atomic H adsorbed on Ni/Si-terminated NiSi(111) precovered with 1.9 acac per nm² (1.54 nm² cell, acac: acetylacetonate) was studied in rev-vdW-DF2, where its d(H_ads–Si_surf), shortest equals 1.51 Å. an atomic H adsorbate on Si-terminated t-MoSi2(112) with 4.8 preadsorbed Si/nm² (1.24 nm² of surface per periodic cell) was studied in rev-vdW-DF2, where its d(H_ads–Si_surf), shortest equals 1.51 Å.